1. Nb-Ni-Pt compound NbNiPt (space group C2/c), +3% isotropic strain within the (001) plane: r2SCAN (remark: without LO-TO splitting) highest zone-center phonon 268 cm⁻¹
2. sodium metaborate (space group Cmc2₁), uniaxial [010] strain of +3%, laterally clamped: r2SCAN (remark: without LO-TO splitting) highest zone-center phonon 1448 cm⁻¹
3. Ti-Pd compound TiPd₂ (space group I4/mmm), under uniaxial strain of -3% in the [001] direction: MEAM (force field) (remark: without LO-TO splitting) highest zone-center phonon 289 cm⁻¹
4. Mo-Cu-Ni compound Mo₂Cu₃Ni (space group P-6m2), same cell size and shape as Mo₂Ru₃Ni: PET-OMat-S (machine-learned potential) (remark: without LO-TO splitting) highest zone-center phonon 248 cm⁻¹